When ordered PtRuGe₀.₅Si₁.₅ (space group Pm) is calculated with PET-OMat-S (machine-learned potential), the energy of formation is -0.57 eV per atom.
We ran PBEsol on VBiAl₂O₆ (space group R3) (remark: doubtful: it includes the strain energy of another functional's geometry) and found that its energy of formation is -2.35 eV per atom.
We ran PBE on KLuSeTe (space group Pmm2) and found that its energy of formation is -1.26 eV per atom.
We ran PBE on VTiSi (space group F-43m) and found that its energy of formation is 0.41 eV per atom.
When FeCo2NiB4 (space group Amm2) is calculated with PBEsol, the energy of formation is -0.42 eV per atom.
When Sn₂Si₃CGe₄ (space group Imm2) is calculated with SCAN (remark: doubtful: it includes the strain energy of another functional's geometry), the energy of formation is 0.31 eV per atom.
We ran PBE on LuScAlN3 (space group Imm2) (remark: doubtful: it includes the strain energy of another functional's geometry) and found that its energy of formation is -1.53 eV per atom.
When B₇N₆P (space group I4̄m2) is calculated with LDA (remark: doubtful: it includes the strain energy of another functional's geometry), the energy of formation is -1.42 eV per atom.
We ran PET-OMat-S (machine-learned potential) on Ga₃PAsSb (space group P3m1) and found that its energy of formation is -0.24 eV per atom.
When AgInO3 (space group R3m) is calculated with r2SCAN (remark: doubtful: it includes the strain energy of another functional's geometry), the energy of formation is -0.84 eV per atom.
We ran PBE+U on Ca4Mn9O17 (space group C2) and found that its energy of formation is -2.38 eV per atom.
We ran LDA on MnVSb₂ (space group P3̄m1) (remark: doubtful: it includes the strain energy of another functional's geometry) and found that its energy of formation is 0.12 eV per atom.